Calculated properties

1. monoclinic P21/c Hf0.5Zr0.5O2 with 6.25% cation-site Ga doping and 1.56% of O sites vacant for charge compensation, epitaxially strained to the (111) plane of the polar phase at -1% biaxial strain, in its own lowest-energy orientation, single Hf15Zr15Ga2O63 SQS: r²SCAN (remark: not checked against measurements; the monoclinic phase is strongly distorted) average low-frequency dielectric constant at constant strain 25.1, static relative permittivity perpendicular to the film, strain fixed, long axis ~55° and twofold axis ~55° from the normal, normal in its acute angle 23.3, tr(ε∞)/3 4.65, lowest principal low-frequency permittivity at constant strain, electronic plus ionic 16.8, intermediate principal clamped static permittivity ε^S 25.0, largest principal static εr at constant strain 33.4
2. amorphous HfO2 with 6.7 OH per nm², reaction O-H* + Hf(NMe2)4 → O-Hf(NMe2)3* + HNMe2 (Hf(NMe2)4 = tetrakis(dimethylamido)hafnium) at a full inhibitor layer of methanesulfonic acid (bound by MeSO3H + OH* → CH3SO3* + H2O; 4.2 per nm²), 1.19 nm² cell, gas at 10 Pa: transition-state theory on ωB97M-V//r²SCAN+rVV10 (remark: not checked against measurements; a surface atom is drawn up, over an unknown barrier; from a constrained structure, not a true saddle; one patch of a glass that a learned potential made; other bonds change too; the top may be a constrained point on the way into the layer; with estimated vibrations) log10 of the rate constant of the reverse reaction in s⁻¹ at 250 °C -3.4
3. Ir(O)H2 + O channel of gas-phase IrO2H2 dissociation: B2GP-PLYP-D3(BJ)//ωB97X-D3(BJ) (remark: not checked against measurements) bond dissociation energy at 0 K 4.99 eV
4. amorphous InGaZnO4 with a low mass density of 5.53 g cm⁻³, O atom (bonded to 2 In and 1 Ga; 3.34 Å from the defect) at interstitial H (charge -1; as a hydroxyl; nearest metals Ga at 2.4 Å, Zn at 2.5 Å, Ga at 2.7 Å, In at 2.9 Å and Zn at 3.0 Å): HSE06 on r²SCAN geometries (remark: such values missed their lab check; a learned potential made the glass; metals trap two of the electrons, and in HSE06 such forms are almost never as stable as charge +1; includes a lasting rearrangement of the glass) ¹⁷O C_Q 4.79 MHz
5. hydroxylated α-cristobalite SiO2(101) (4.9 OH/nm², single silanols), etch step (*O)3Si(CF3) + HF(g) + H2O(g) → (*O)2SiF(CF3) + *OH + H2O(g) (HF breaking the Si-O back bond, with H2O as the proton's relay), cell area 1.63 nm²: r²SCAN+rVV10 change in supercell dipole along the outward surface normal, from the pre-reaction surface to the post-reaction surface free of gaseous products 0.43 e Å
6. an adlayer of atomic Ni on Si-terminated NiSi2(111), 1.15 nm² cell: rev-vdW-DF2 (remark: the surface itself rearranges) electron work function at a surface coverage of 18.2 nm⁻² 4.77 eV, mean atoms-in-molecules (Bader) net charge per adsorbate at 18.2 per square nanometre -0.27 e
7. the gas-phase dissociative ionization e⁻ + Ge(OEt)4 → Ge(OEt)3⁺ + OEt + 2 e⁻: r²SCAN-D4//ωB97X-D3(BJ) (remark: not checked against measurements; a structure keeps a stray imaginary mode) reaction threshold energy from thermochemistry at 0 K 10.37 eV
8. amorphous 2:3:1 indium-gallium-zinc oxide, O atom (bonded to 1 In, 1 Ga and 1 Zn; 2.97 Å from the defect) at an O vacancy (charge 0; the missing O was bonded to 2 In, 1 Ga and 1 Zn; nearest metals Ga at 1.6 Å, In at 1.7 Å, Zn at 2.1 Å, In at 2.5 Å and In at 3.5 Å): HSE06 on r²SCAN geometries (remark: such values missed their lab check; a learned potential made the glass) ¹⁷O C_Q 5.21 MHz
9. zinc-blende GeSi (F-43m), Hf on Ge's site, ordered model, neutral, Hf relaxed off the site, 1e20 defects/cm³: PBEsol (partly with r²SCAN force constants) + T-matrix and Boltzmann transport (remark: the same calculation in r2SCAN missed its lab check; from a small supercell, whose images affect the defect strongly; the real, disordered material conducts heat much less well) κL (300 K, boundary MFP 20 nm) 6.16 W/mK, κL (300 K, boundary MFP 100 nm) 10.5 W/mK, κL (300 K, boundary MFP 1000 nm) 15.9 W/mK
10. gaseous TeEtF⁺, doublet, cation of: ethylfluorotellurium: ωB97X-D3(BJ) central atom–ligand distance d(Te–C) 2.097 angstrom, Te–F separation 1.853 angstrom, C–Te–F valence angle 95 deg
11. gas-phase ion-pair formation e⁻ + HfCl4(NMe3) → HfCl3(NMe3)⁺ + Cl⁻ + e⁻: PBE0-D3(BJ)//ωB97X-D3(BJ) (remark: not checked against measurements) reaction threshold energy from thermochemistry at 0 K 6.86 eV
12. the gas-phase ion-pair formation e⁻ + SiOF → SiO⁺ + F⁻ + e⁻: ωB97M-V//ωB97X-D3(BJ) (remark: not checked against measurements) reaction threshold energy from thermochemistry at 0 K 11.64 eV
13. aqueous reaction Si(NHSiH3)(NH2)2-NH2 + F⁻ (Si–N cleavage, SiN_x cluster model), 1 M etchant, 3 more waters treated explicitly, associative channel: LC-ωPBE-D3(BJ)/SMD//B3LYP-D4 (remark: this method missed its lab check) G_rel of the product complex (25 °C, reference: infinitely separated reactants) 1.8 kJ mol⁻¹
14. one tantalum atom incorporated on the zirconium sublattice of ZrSi2 at 4.6 Å below the silicon-terminated (021) face, axes c < a < b: r²SCAN+rVV10 on rescaled rev-vdW-DF2 geometries (remark: the same calculation in rev-vdW-DF2 missed its lab check on pure metals) substitutional energy of Ta at the Zr site (μ_Ta and μ_Zr from the pure solids) 1.11 eV
15. Mo(PhEt)2 adsorbed on Mo(110) precovered with 9.1 NH per nm², 1.75 nm² cell, PhEt: ethylbenzene: RPBE//rev-vdW-DF2 (remark: the same calculation in rev-vdW-DF2 missed its lab check on clean surfaces; the program warned about an electronic state; it binds differently on the clean surface) shift in adsorption energy vs. the clean surface (positive if weaker) 0.30 eV
16. polar Pca2₁ phase of HfO2 with 6.25 cat.% Y and F on 3.12% of anion sites, fully relaxed Hf30Y2O62F2 supercell, one special quasi-random structure: r²SCAN (remark: not checked against measurements) Hill-averaged bulk modulus 214 GPa, Hill-averaged shear modulus 112 GPa